Calculated properties

We ran r²SCAN on Ba₂IrO₆Pb (space group No. 12) and found that its conduction-band effective mass at 13° from the a axis is 0.84 m_e, its effective electron mass at 13° to the ab-plane normal is 1.0 m_e and its electron effective mass along the b axis is 1.5 m_e. We ran r2SCAN+rVV10 on GaS₃Si (space group No. 162) and found that its mn* parallel to the (001) plane is 0.59 m_e and its me*[001] is 0.78 m_e.